PBE0-D3(BJ)/SMD//B3LYP-D4 predicts that SiF₃-CH₂SiH₃ Si-C bond oxidation by peracetic acid (PAA) in water, cluster model of SiC or SiCO (3 additional explicit water molecules, 1 M etchant, stepwise oxidation) (remark: this method missed its lab check) has a Gibbs energy of the reactant complex relative to the separated reactants (25 °C) of 24.8 kJ/mol, a Gibbs energy of the first transition state relative to the separated reactants (2 Si-O bonds form and H transfer, 25 °C) of 82.9 kJ/mol, a Gibbs energy of the intermediate relative to the separated reactants (adduct, 25 °C) of 46.8 kJ/mol, a Gibbs energy of the second transition state relative to the separated reactants (C-O forms, Si-C breaks and O-O breaks, 25 °C) of 113.7 kJ/mol and a Gibbs energy of the product complex relative to the separated reactants (25 °C) of -278.8 kJ/mol.
LAK on r²SCAN geometries predicts that an O atom (bonded to 2 Ga and 2 Zn; 3.68 Å from the defect) at an O vacancy with one H 2.5 Å away (charge -1; as H on metal; the missing O was bonded to 2 Ga and 2 Zn; the metals nearest to the vacant site are Zn at 1.6 Å, Ga at 2.1 Å, Ga at 2.2 Å, Zn at 2.4 Å and Ga at 3.6 Å) in amorphous gallium zinc oxide with an atomic Ga:Zn ratio of 2:1 (remark: such values missed their lab check; a learned potential made the glass; metals trap two of the electrons) has a quadrupole coupling C_Q of ¹⁷O of -1.95 MHz.
HSE06 ΔSCF on r²SCAN+rVV10 geometries gives a Cl atom (bonded to 3 Y of the surface) of reacted HfCl4 (split into Cl3Hf (on O and Y) and Cl (on Y)) on clean (111) facet of bixbyite-structured Y₂O₃ (adsorption density 0.52 nm⁻²) (remark: its lab check passed, but had no case like this; other products may be lower) a core-level Cl 2p3/2 binding energy (from the vacuum level of the adsorbate-free surface, calibrated to one measured line) of 203.08 eV.
binary-encounter-Bethe (BEB) theory on G0W0 levels//ωB97X-D3(BJ) gives gaseous MoClBr4 (name: tetrabromochloromolybdenum) (remark: not checked against measurements) a total electron-impact ionization cross section at 10 eV of 0.135 Å², a total electron-impact ionization cross section at 12 eV of 1.68 Å², a total electron-impact ionization cross section at 15 eV of 5.88 Å², a total electron-impact ionization cross section at 20 eV of 12.5 Å², a total electron-impact ionization cross section at 30 eV of 20.3 Å² and a total electron-impact ionization cross section at 50 eV of 25.4 Å².
PBEsol on HSE06 geometries gives the Zn–vacancy complex (Zn_Ga–V_As) in cubic gallium(III) arsenide (charge -1, spin 1/2, about Cs symmetry, nucleus: As with 4 Ga at 2.44 to 2.49 Å, 2.49 Å from the atom with the most spin, mean of 2 alike) (remark: this charge is never the stable one) a quadrupole coupling eQVzz/h of ⁷⁵As of 27.7 MHz and a net spin on the atom (in its Voronoi cell) of 0.055 electrons.
HSE gives Ni substituting for Al in rhombohedral LAO (space group No. 167) (most stable configuration of each charge state) (remark: not checked against measurements) a transition level above valence band (+1/0) of 1.27 eV.
HSE06 on r²SCAN geometries gives a Zn atom (bonded to 5 O at 1.98 to 2.36 Å) in amorphous In-Zn oxide (In:Zn = 5:1) (defect-free, quenched sample 6) (remark: such values missed their lab check; a learned potential made the glass) a quadrupole coupling C_Q of ⁶⁷Zn of -25.1 MHz.
r²SCAN + harmonic transition-state theory gives an O vacancy near the interface of SiO₂ on Si₀.₇₅Ge₀.₂₅(001) strained to Si (0.9 Å into the Si0.75Ge0.25 from interface 1, total charge 0, reaction: Si-Si + H2O → Si-OH + H-Si) (remark: one path at one site in one model; the bonds that change differ from those named; the reactants have a lower arrangement; only H's modes are counted, with one too many at the saddle; no tunnelling; not checked against measurements) a kinetic isotope effect on the forward rate, hydrogen over deuterium (at 125 °C) of 1.7 and a kinetic isotope effect on the forward rate, hydrogen over deuterium (at 400 °C) of 1.3.
r²SCAN predicts that an In atom (bonded to 6 O; 3.24 Å from the defect) at interstitial H (charge -1; as H on metal; nearest metals In at 1.8 Å, Zn at 2.2 Å, In at 2.8 Å, In at 3.2 Å and In at 3.2 Å) in amorphous mixed oxide of indium, gallium and zinc in the atomic proportions 10:1:1 (remark: such values missed their lab check, which had only other elements; a learned potential made the glass; usually not the lowest form at this charge; includes a lasting rearrangement of the glass) has a quadrupole coupling C_Q of ¹¹⁵In of 211 MHz and a field-gradient asymmetry η of 0.33.
PBEsol ΔSCF on r²SCAN+rVV10 geometries gives a surface Ti atom (bonded to 5 O, and to Cl of the adsorbate; 1.6 Å below the adsorbate-free surface's top heavy atom; one of 2 alike) beside intact adsorbed SiHCl3 on hydroxylated anatase TiO₂ (001) facet with 4.7 singly coordinated OH groups per nm² (adsorption density 0.78 nm⁻²) (remark: its lab check passed, but had no case like this; the real surface's full reconstruction is left out; less sure for a transition metal in a compound) a core-level Ti 2p3/2 binding-energy shift (relative to the substrate's own line) of -0.03 eV.
transition-state theory with Eckart tunneling on ωB97M-V//ωB97X-D3(BJ) predicts that the gas-phase reaction Ru(C2H5)Cp(CO)2 + SiH3NHSiH3 → Ru(N(SiH3)2)Cp(CO)2 + C2H6 (second reactant: a molecular model of an imide bridge; surface modeled: silicon nitride) (remark: not checked against measurements; one step's saddle wasn't found in DFT) has a log10 of the reaction probability per collision (100 °C, high-pressure limit) of -32.8, a log10 of the reaction probability per collision (200 °C, high-pressure limit) of -27.2, a log10 of the reaction probability per collision (300 °C, high-pressure limit) of -23.6 and a log10 of the reaction probability per collision (400 °C, high-pressure limit) of -21.0.
r²SCAN molecular dynamics gives one impact of a neutral 25 eV Xe atom on single-layer MoS₂ nanosheet (normal incidence, aimed 0.1 Å from the highest Mo atom, path passing 1.77 Å from one top S and 1.80 Å from another, slab at 0 K, depth below the host's highest atom (negative above)) (remark: one trajectory, not a mean) a kinetic energy of the slab (at 683.1 fs) of 6.50 eV.
r²SCAN predicts that vacancy-mediated vanadium diffusion in OsAl (space group No. 221) (substituting for Al, as a complex with a vacant Al site) has a Bader charge of V (at the transition state) of 1.19 e, a magnetic moment of V (at the transition state) of 0 μB, a relaxation volume (at the transition state) of 0.5 Å³ and a shortest V-Os distance (at the transition state) of 2.31 Å.
optB88-vdW//rev-vdW-DF2 predicts that adsorbed Ir(CH₂CH) on Ir(100) (remark: the same calculation in rev-vdW-DF2 missed its lab check) has a formation energy (against Ir(s), CH4(g) and H2(g)) of 1.94 eV.
HSE gives W substituting for Al in ordered AlSb₀.₅As₀.₅ (space group No. 115) (chemically ordered alloy) a distance from the W atom to its nearest neighbour, As (charge +1) of 2.48 Å, a displacement of the W atom from the lattice site (charge +1) of 0.11 Å, a distance from the W atom to its nearest neighbour, As (charge 0) of 2.51 Å and a displacement of the W atom from the lattice site (charge 0) of 0.25 Å.
GGA-PBEsol predicts that diffusion of lead in bulk rhodium (remark: the same calculation in r2SCAN missed its lab check) has an activation energy including any defect formation of 3.58 eV.
HSE gives interstitial O atom in the vicinity of the a-HfO₂/a-InGaZnO₄ interface (0.0 Å into a-HfO₂ from interface 1, q = +2: 2 O neighbours, q = -2: 1 Ga + 1 Hf + 1 Zn neighbours) (remark: one site in one model; includes a wider rearrangement of the stack; the defect moves or rebonds away from this site; this method missed its lab check) a transition level above valence band of amorphous InGaZnO4 (+1/0) of 1.11 eV, a transition level below conduction band of amorphous InGaZnO4 (+1/0) of 1.52 eV, a transition level above valence band of amorphous HfO2 (+1/0) of 0.84 eV and a transition level below conduction band of amorphous HfO2 (+1/0) of 4.71 eV.
RPBE on rescaled r²SCAN geometries predicts that a free-standing 1.07 nm thick (10-11) film of VSi2 (space group P6222) (23 atomic layers, both faces Si-terminated and cut 0.60 Å above the next Si layer) (remark: this method missed its lab check on elements' work functions) has a work function of 4.93 eV.
RPBE on r²SCAN geometries predicts that a recoiling W atom in WS2 (2H polytype, bonded to 6 S, 150-atom cell at 0 K, at r2SCAN+rVV10's lattice, kicked about 3° off the line of one of its bonds, towards that neighbour, 3° from pointing at a bonded neighbour, 130° from the c axis, on a line that passes 0.1 Å from the S atom 2.4 Å ahead, one trajectory after a recoil of 27.1 eV) (remark: not checked against measurements) has a potential energy over the perfect crystal's (at the trajectory's highest frame) of 20.91 eV.
RPBE at r²SCAN's lattice gives the C–F complex (C_O–F_O) in cubic indium(III) oxide (charge +1, C1 symmetry, local vibrational mode: the highest of 3, mainly a stretch of In-C) (remark: its lab check passed, but had no case like this) a harmonic wavenumber of 718 cm-1.
TASK on r²SCAN geometries gives AlN (P63mc) with Te on 6.25% of the N sites (3.0×10²¹ cm⁻³) (periodic array of neutral dopants, at the undoped r2SCAN lattice, no spin-orbit coupling) (remark: not checked against measurements; the structure may be peculiar to so small a cell) a theoretical mean energy of the second-lowest minority-spin impurity band in the gap (above the valence band edge) of 0.87 eV, a theoretical bottom of the second-lowest minority-spin impurity band in the gap (above the valence band edge) of 0.15 eV, a theoretical top of the second-lowest minority-spin impurity band in the gap (above the valence band edge) of 1.43 eV, a filling of the second-lowest minority-spin impurity band in the gap of 100 %, a share on Te of the second-lowest minority-spin impurity band in the gap of 47 % and a share on Te's neighbors of the second-lowest minority-spin impurity band in the gap of 11 %.
DFT-LDA predicts that w-GaN:Lu with Lu at 33.3% of cation sites ((0001) film, equibiaxial strain 0%, one SQS realization (Ga₃₂Lu₁₆N₄₈), lowest unconstrained path found for polarization switching in 48 f.u.) (remark: not checked against measurements) has a switching barrier of 75.3 meV per formula unit.
r²SCAN gives an In atom (neighbours O at 2.08, 2.12, 2.23, 2.33 and 2.35 Å; nearest metal Ga at 2.83 Å; 3.31 Å from the defect) with the most spin in its sphere at an O vacancy holding one H (charge 0; as H on metal; the missing O was bonded to 1 In, 2 Ga and 1 Zn; nearest metals Ga at 1.8 Å, Zn at 2.1 Å, In at 2.3 Å, Ga at 2.4 Å and In at 3.3 Å) in amorphous InGaZnO₄ (remark: a learned potential made the glass; it may ionize in a larger cell; this form is never the stable one in HSE06) a net s spin on the atom (in its PAW sphere) of 0.103 electrons, a net p spin on the atom (in its PAW sphere) of 0.051 electrons and a net d spin on the atom (in its PAW sphere) of 0.007 electrons.
binary-encounter-Bethe (BEB) theory on G0W0 levels//ωB97X-D3(BJ) predicts that gaseous In(OEt)3 (name: triethoxoindium) (remark: not checked against measurements) has a total electron-impact ionization cross section at 70 eV of 27.2 Å², a total electron-impact ionization cross section at 100 eV of 27.0 Å², a total electron-impact ionization cross section at 200 eV of 22.2 Å², a total electron-impact ionization cross section at 500 eV of 13.4 Å² and a total electron-impact ionization cross section at 1000 eV of 8.26 Å².